Computed values

At the r2SCAN level, NiAl2 (100) (C2/m, #12) (6.4 Å thick film) shows a ⟨d_NN⟩ of 2.535 angstrom, a height difference between the highest and lowest nuclei in the film of 4.720 angstrom and a min. internuclear distance of 2.468 angstrom.

At the r2SCAN level, the (11-20) surface of Pd2Ni2AgIn5 (P3m1) (8.8 Å film) shows a ⟨d_NN⟩ of 2.647 angstrom, a height difference between the highest and lowest nuclei in the film of 7.000 angstrom and a min. internuclear distance of 2.536 angstrom.

At the PBEsol level, a slab model of the (001) surface of Ir2O2F3 (~11 Å thick, indexed on the ordered crystal's axes, outermost F replaced by Cl) shows a ⟨d_NN⟩ of 1.971 angstrom, a z_max − z_min of the atomic positions of 11.72 angstrom and a nearest-neighbor distance between a substituted site and the rest of the film of 2.236 angstrom.

At the PBEsol level, orthorhombic BaVS3 (110) (11.5 Å thick film) shows a ⟨d_NN⟩ of 2.434 angstrom, a height difference between the highest and lowest nuclei in the film of 9.595 angstrom and a min. internuclear distance of 2.198 angstrom.